With PBEsol, we obtain for cubic O₃SrV an electronic DOS in a window of about ±0.2 eV centered on the Fermi energy of 0.322 states/eV per atom.